Calculated properties

BaAgBi2 (space group P4/nmm); r2SCAN+rVV10; plasma frequency ω_p: 3.71 eV; RMS Fermi velocity: 5.21 ×10⁵ m/s; product of resistivity and mean free path: 21.0 ×10⁻¹⁶ Ω m²; lowest plasma frequency ω_p: 1.87 eV; ħω_p (max): 4.35 eV; best-axis ρλ: 15.8 ×10⁻¹⁶ Ω m²
AlCLaRu2 (space group Cmcm); DFT (r2SCAN); plasma frequency ω_p: 3.47 eV; RMS Fermi velocity: 3.13 ×10⁵ m/s; product of resistivity and mean free path: 13.4 ×10⁻¹⁶ Ω m²; lowest plasma frequency ω_p: 2.39 eV; ħω_p (max): 4.32 eV; best-axis ρλ: 8.67 ×10⁻¹⁶ Ω m²
AgCuZn (space group C2/m); DFT (r2SCAN); plasma frequency ω_p: 8.80 eV; RMS Fermi velocity: 12.7 ×10⁵ m/s; product of resistivity and mean free path: 8.29 ×10⁻¹⁶ Ω m²; lowest plasma frequency ω_p: 8.57 eV; ħω_p (max): 8.92 eV; best-axis ρλ: 7.98 ×10⁻¹⁶ Ω m²
CrMoTa6 (space group I4/mmm); DFT (r2SCAN); plasma frequency ω_p: 6.11 eV; RMS Fermi velocity: 5.04 ×10⁵ m/s; product of resistivity and mean free path: 7.03 ×10⁻¹⁶ Ω m²; lowest plasma frequency ω_p: 4.96 eV; ħω_p (max): 6.61 eV; best-axis ρλ: 5.94 ×10⁻¹⁶ Ω m²
Nb4Ni4Si7 (space group I4/mmm); DFT (r2SCAN); plasma frequency ω_p: 2.20 eV; RMS Fermi velocity: 2.32 ×10⁵ m/s; product of resistivity and mean free path: 26.9 ×10⁻¹⁶ Ω m²; lowest plasma frequency ω_p: 2.18 eV; ħω_p (max): 2.20 eV; best-axis ρλ: 26.3 ×10⁻¹⁶ Ω m²
Sr3Pd2Zn (space group Pnma); DFT (r2SCAN); plasma frequency ω_p: 1.96 eV; RMS Fermi velocity: 2.92 ×10⁵ m/s; product of resistivity and mean free path: 40.7 ×10⁻¹⁶ Ω m²; lowest plasma frequency ω_p: 1.93 eV; ħω_p (max): 2.02 eV; best-axis ρλ: 40.2 ×10⁻¹⁶ Ω m²
Hf3RhZn2 (space group P4/mmm); DFT (r2SCAN); plasma frequency ω_p: 3.44 eV; RMS Fermi velocity: 4.52 ×10⁵ m/s; product of resistivity and mean free path: 19.4 ×10⁻¹⁶ Ω m²; lowest plasma frequency ω_p: 2.80 eV; ħω_p (max): 3.73 eV; best-axis ρλ: 16.7 ×10⁻¹⁶ Ω m²
Y6AgSe5 (space group C2/m); DFT (r2SCAN); plasma frequency ω_p: 2.46 eV; RMS Fermi velocity: 3.82 ×10⁵ m/s; product of resistivity and mean free path: 33.8 ×10⁻¹⁶ Ω m²; lowest plasma frequency ω_p: 2.19 eV; ħω_p (max): 2.66 eV; best-axis ρλ: 28.8 ×10⁻¹⁶ Ω m²
RuRhPd (space group P4/nmm); DFT (r2SCAN); plasma frequency ω_p: 6.65 eV; RMS Fermi velocity: 4.53 ×10⁵ m/s; product of resistivity and mean free path: 5.48 ×10⁻¹⁶ Ω m²; lowest plasma frequency ω_p: 4.58 eV; ħω_p (max): 7.48 eV; best-axis ρλ: 4.37 ×10⁻¹⁶ Ω m²
Co6FePt (space group C2/m); DFT (r2SCAN); plasma frequency ω_p: 6.08 eV; RMS Fermi velocity: 4.50 ×10⁵ m/s; product of resistivity and mean free path: 8.07 ×10⁻¹⁶ Ω m²; lowest plasma frequency ω_p: 5.98 eV; ħω_p (max): 6.23 eV; best-axis ρλ: 6.76 ×10⁻¹⁶ Ω m²
La2Pd4GaAs3 (space group P-4m2); DFT (r2SCAN); plasma frequency ω_p: 4.07 eV; RMS Fermi velocity: 5.47 ×10⁵ m/s; product of resistivity and mean free path: 17.0 ×10⁻¹⁶ Ω m²; lowest plasma frequency ω_p: 3.36 eV; ħω_p (max): 4.39 eV; best-axis ρλ: 14.7 ×10⁻¹⁶ Ω m²
HfMg4Sc5 (space group P4/mmm); DFT (r2SCAN); plasma frequency ω_p: 3.10 eV; RMS Fermi velocity: 3.29 ×10⁵ m/s; product of resistivity and mean free path: 18.4 ×10⁻¹⁶ Ω m²; lowest plasma frequency ω_p: 1.55 eV; ħω_p (max): 3.64 eV; best-axis ρλ: 13.6 ×10⁻¹⁶ Ω m²